compound & space group & functional & remark & formation energy per atom [eV atom⁻¹] \\
\hline
CeAg2Ga2 & I4/mmm & PBEsol & - & -0.33 \\
Na2BiSbTe4 & C2/m & PBEsol & - & -0.48 \\
CoAg2Al & P3m1 & PET-OMat-S (machine-learned potential) & - & 0.04 \\
Mg2CuZnS4 & P4mm & PBE & - & -0.82 \\
Ge3Si3N8 & P-6 & PET-OMAD-S (machine-learned potential) & - & -0.72 \\
In3GaP3As & Pmm2 & PBEsol & - & -0.23 \\
Ge3Si2C3 & P3m1 & PET-OMat-S (machine-learned potential) & doubtful: it includes the strain energy of another functional's geometry & 0.28 \\
CaPbHfTiO6 & P-42c & SCAN & doubtful: it includes the strain energy of another functional's geometry & -3.13 \\
Ni2SiO5 & Cmc21 & PBE+U & - & -1.67 \\
HfTa2C3 & P21/m & PBEsol & - & -0.83 \\
Na6CO & P-6m2 & PBE & - & 0.16 \\
LaRh3Si2 & P6/mmm & LDA & - & -1.03 \\
Mo9PtNiCu & P4mm & LDA & doubtful: it includes the strain energy of another functional's geometry & 0.06 \\
Ga3P2Sb & P2/m & r2SCAN & - & 0.07 \\
Pb2ZrHfO6 & Amm2 & r2SCAN & doubtful: it includes the strain energy of another functional's geometry & -2.80 \\
ScYAl2O6 & P4/mmm & SevenNet-l3i5 (machine-learned potential) & - & -3.02 \\